[PBE] Ti2Ni2InP (R3m): formation energy from the elements = -0.5 eV/atom
[r2SCAN] Pb2NbZrO6 (Fm-3m): formation energy from the elements = -2.4 eV/atom
[r2SCAN+SOC] Zr5TiN6 (P-3m1) (remark: doubtful: it includes the strain energy of another functional's geometry): formation energy from the elements = -1.9 eV/atom
[r2SCAN+rVV10] vacancy-ordered double perovskite K2SnBr6 (Fm-3m) (remark: doubtful: it includes the strain energy of another functional's geometry): formation energy from the elements = -1.5 eV/atom; vs measured: K2SnBr6 (phase not stated): formation enthalpy = -1218 kJ/mol (298 K)
[PET-MAD-S 1.6 (machine-learned potential)] ScB3N4 (Cm): formation energy from the elements = -1.1 eV/atom
[LAK] LuTaO4 (Cmmm): formation energy from the elements = -3.5 eV/atom
[PW91] CsCl-type RbI (Pm-3m): formation energy from the elements = -1.6 eV/atom; vs measured: RbI (Fm-3m): formation enthalpy = -328 kJ/mol (298 K)
[r2SCAN+rVV10] Al5Co3 (Im-3m) (remark: doubtful: it includes the strain energy of another functional's geometry): formation energy from the elements = -0.3 eV/atom
[PBEsol] CoCu (P4/nmm): formation energy from the elements = 0.1 eV/atom
[PBEsol] LuLa4Sc3Si4 (C2/m): formation energy from the elements = -0.6 eV/atom
[LDA] HfNb (R-3m) (remark: doubtful: it includes the strain energy of another functional's geometry): formation energy from the elements = 0.3 eV/atom
[PET-OMat-S (machine-learned potential)] β-Fe2Ge: formation energy from the elements = 0.0 eV/atom